crystal & system & method & remark & activation energy for reaction out of the adsorbed state from the Arrhenius equation at 400 °C [eV] & log10(ν / s⁻¹) of the reaction out of the adsorbed state at 400 °C & log10[k(400 °C)/s⁻¹] for the adsorbed precursor state reacting & log10 of the reverse rate constant in s⁻¹ at 400 °C & log10 of the reaction probability per surface collision at 400 °C \\
\hline
clean copper (111) surface & reaction [C2H5O]* + MoO2Cl2 → Cl* + [C2H5O]MoO2Cl at a full inhibitor layer of ethanol (bound by EtOH → C2H5O* + ½ H2; 4.7 per nm²), 1.48 nm² slab cell, gas phase at 10 Pa & transition-state theory on r²SCAN+rVV10 & not checked against measurements; a higher saddle may lie on the way; with estimated vibrations & 0.77 & 13.2 & 7.4 & 11.5 & 0.0 \\